According to r2SCAN meta-GGA, KF (potassium fluoride) [P63/mmc] (temperature: 300) has a maximum directional lattice thermal conductivity at 300 K from the Boltzmann transport equation with r2SCAN of 4.20 W/(m·K), an average LTC at 300 K excluding isotope scattering, from r2SCAN Boltzmann transport calculations of 4.12 W/(m·K), a four-phonon contribution to the total scattering rate of heat-carrying phonons at 300 K (r2SCAN) of 21 %, a phonon MFP at 50% of cumulative κ_L at 300 K from the Boltzmann transport equation with r2SCAN of 8.1 nm, a lattice thermal conductivity along the a axis at 300 K from the Boltzmann transport equation with r2SCAN of 4.05 W/(m·K) and a b-axis κ_l at T = 300 K obtained by solving the BTE with the r²SCAN functional of 4.05 W/(m·K). In experiments on KF (Fm-3m), the thermal conductivity is 7.1 W/(m K) (293 K).
At the r2SCAN meta-GGA level, SrAg2SiSe4 [I222] shows a heat of formation of -0.9 eV atom⁻¹.